Calculated properties

cyclo[CH(SiH<sub>3</sub>)CHCHCHCH](ads) → C5H5(ads) + SiH<sub>3</sub>(ads) over Si-terminated TaSi<sub>2</sub> (10-12) was studied in RPBE//rev-vdW-DF2 (remark: an adsorbed state has a lower form, perhaps behind a barrier), where its E<sub>TS</sub> − E<sub>IS</sub>, with the adsorbed reactant as initial state equals 0.21 eV.
Within B2GP-PLYP-D3(BJ)//ωB97X-D3(BJ), the reaction SiF<sub>3</sub>(OH)(g) → SiF<sub>3</sub>(g) + OH(g) (remark: not checked against measurements) is found to have a bond dissociation energy (BDE) at 0 K of 5.88 eV.
the gas-phase dissociative electron attachment e⁻ + OiPr → Me2CO + H⁻ (parent molecule: isopropoxyl radical) was studied in B2GP-PLYP-D3(BJ)//ωB97X-D3(BJ) (remark: not checked against measurements), where its thermochemical onset at 0 K equals -0.14 eV.
Within PBE0-D3(BJ) on r2SCAN+rVV10 geometries, the reaction P-O + H2O → P-OH + H-O of one molecule with one P-O bond in Si<sub>32</sub>P<sub>4</sub>O<sub>74</sub> supercell representing PSG with Si/P = 8 (at one 1.57 Å bond picked as typical, with the attacked P bonded to 4 O, and the leaving O to 1 P and 1 Si at an angle of 132° to the bond) (remark: barely checked against measurements; the glass is a bond-switching model; probably about 0.2 eV too low, to judge by coupled cluster on molecules; the highest of 2 saddles; the H passes by way of another atom; a higher saddle may lie on the way) is found to have a saddle-point energy (isolated molecule + pristine glass taken as zero) of 1.60 eV and a barrier height from the molecule's lowest-energy configuration adjacent to the bond of 2.18 eV.